[LAK on r2SCAN geometries] amorphous Ga-Zn mixed oxide with a molar Ga-to-Zn ratio of 1:2, Zn atom (bonded to 3 O and 1 H; to 4 O without the defect; 1.76 Å from the defect) at an O vacancy holding one H (charge -1; as H on metal; the missing O was bonded to 1 Ga and 3 Zn; nearest metals Zn at 1.5 Å, Zn at 1.6 Å, Zn at 1.8 Å, Zn at 2.0 Å and Zn at 3.3 Å) (remark: such values missed their lab check; a learned potential made the glass; metals trap two of the electrons, and in HSE06 such forms are almost never as stable as charge +1): C_Q (e²qQ/h) of ⁶⁷Zn = -24.0 MHz
[r2SCAN+rVV10] wurtzite-structure GaN with 16.7% of its cation sites occupied by B, (0001) film at -1% biaxial strain, one quasi-random Ga40B8N48 cell (remark: not checked against measurements): a lattice parameter = 3.040 angstrom, unit-cell parameter c = 5.065 angstrom
[r2SCAN] amorphous InGaZnO4, O atom (bonded to 2 In and 1 Zn at 1.91 to 2.10 Å), defect-free, quenched sample 6 (remark: such values missed their lab check; a learned potential made the glass): ¹⁷O C_Q = 5.43 MHz, electric field gradient asymmetry parameter = 0.45
[r2SCAN] zinc- and hafnium-codoped wurtzite AlN, with 16.7% and 16.7% of cation sites occupied, respectively, (0001) film at 0% biaxial strain, one quasi-random Al32Zn8Hf8N48 cell, single domain (remark: not checked against measurements): elastic stiffness constant C11 = 320 GPa, elastic stiffness constant C12 = 140 GPa, elastic stiffness constant C13 = 121 GPa, elastic stiffness constant C33 = 265 GPa, elastic stiffness constant C44 = 96 GPa
[HSE06 ΔSCF on r2SCAN+rVV10 geometries] OH-terminated m-HfO2(-111) (terminal OH: 2.3 nm⁻², bridging OH: 2.3 nm⁻²), C atom (in C2F3O2; bonded to 3 F and C) of the adsorbed product of the step OH* + CF3COOH → O2CCF3* + H2O, coverage 0.76 per nm² (remark: not checked against measurements; the product may have lower forms): C 1s binding energy shift relative to C bonded to 3 F and C in gas-phase CF3COOH = -1.47 eV
[r2SCAN-D4//ωB97X-D3(BJ)] gas-phase reaction e + Y(SiH3)Cl2 → SiH3⁺ + YCl2 + 2e (remark: not checked against measurements): thermochemical threshold at 0 K = 10.64 eV
[rev-vdW-DF2] Al(N(CH3)2)(CH3)2 on the Al/Sc-terminated Al3Sc(111) surface: nearest-neighbour distance from adsorbate Al to surface Al = 2.75 angstrom, nearest-neighbour Al_ads–Sc_surf distance = 3.00 angstrom, nearest-neighbour C_ads–Sc_surf distance = 2.75 angstrom, nearest-neighbour N_ads–Al_surf distance = 2.05 angstrom, maximum Al-C bond length within the adsorbate = 2.01 angstrom, Al-N bond length of the adsorbed species = 1.98 angstrom
[RPBE on rescaled rev-vdW-DF2 geometries] Ga in place of one Ru atom 4.2 Å below the Ru/Si-terminated CsCl-type RuSi(110) surface (remark: the same calculation in rev-vdW-DF2 missed its lab check on pure metals): substitution energy of Ga for Ru (Ga referenced to gas-phase GaH3 minus 3/2 H2, Ru to solid Ru) = 2.02 eV